1. In6Te2Se3S in Cm: MACE-MPA-0+D3(BJ) (machine-learned potential) (remark: without LO-TO splitting) highest zone-center phonon frequency 263 cm-1
2. (0 0 1) orthorhombic Sc2AlN3 surface in #71, 18.3 Å slab: LDA ionization energy 3.67 eV
3. Ge3H, freestanding sheet, H → Br in the outermost H layer: MS2 electron affinity 5.04 eV
4. (11-20) rhombohedral ZnSiN2 surface in #160, 7.7 Å slab: LDA (remark: doubtful: it includes the strain energy of another functional's geometry) surface energy 1.67 J/m2
5. monoclinic ordered W0.6Mo0.4 in #12: PBE volume 16.1 Å³/atom
6. rhombohedral graphite (C) in #166, N_{C} defect, 3.12% N doping, -0.75% biaxial strain in the (0001) plane: rev-vdW-DF2 lattice constant a 2.447 Å, lattice constant c 9.884 Å, mean distance from the doped site to its 3 nearest neighbours 1.403 Å, change in volume per atom -0.763 %
7. rhombohedral ScBiAl2O6 in #146: PBE bulk modulus 154 GPa
8. α-PtO2 in #186, freestanding sheet, 2-layer-thick film: vdW-DF-cx electron affinity 5.58 eV
9. (0 0 1) CrB-type CaSi surface, 5.8 Å slab: r2SCAN work function 3.58 eV
10. tetragonal ordered Hf0.5Zr0.5O2 in #115, Va_{Hf}^0 defect, pure-element reservoirs, 24-atom supercell: PET-OMat-S (machine-learned potential) formation energy 16.34 eV
11. monoclinic TaMoSe4 in #8, freestanding sheet, 2-layer-thick film: PBE+D3(BJ) work function 5.44 eV
12. marcasite-type RuSb2, N_{i}^0 defect, Ru-rich environment, 24 atoms per supercell: PBE formation energy 2.84 eV